## low-density amorphous InGaZnO₄ (5.24 g/cm³), O atom (bonded to 4 In at 2.11 to 2.37 Å), no defects, quench #8
r2SCAN meta-GGA results
remark: such values missed their lab check; a learned potential made the glass
NQCC C_Q for ¹⁷O: -1.13 MHz
quadrupole asymmetry parameter η: 0.85